## monoclinic lithium metaborate
HSE06 hybrid DFT results
formation energy: -2.5 eV/atom
experiment: formation enthalpy = -1032.2 kJ/mol (298.15 K)